DFT results

The band of the O-H stretch of hydrogen-bonded OH bonded to Si (one mode per cell) at the reacting site after the step Hf-O-H* + ZrCl4 → Hf-O-ZrCl3* + HCl (earlier: HfCl4 binds at O-H and loses Cl as HCl, then H2O replaces the grafted group's Cl with OH, releasing HCl (three times)) on hydroxylated α-cristobalite SiO₂(101) (single silanols, 4.9 OH/nm²) (cell area 1.6 nm²) was studied in r2SCAN+rVV10 (remark: not checked against measurements; the product may have lower forms), where its IR intensity per cell with the field normal to the surface equals 140 km/mol.
The band of the bend of SiH bonded to four Si (2 modes per cell) at the reacting site after the step SiH3CH3(g) → SiH2CH3* + H* (at an adatom and the nearest rest atom (bare Si and bare Si)) on clean Si(111)-2×2 with adatoms (cell area 1.5 nm²) was studied in PBEsol (remark: not checked against measurements; the product may have lower forms), where its IR intensity per cell with the field normal to the surface equals 0.0 km/mol.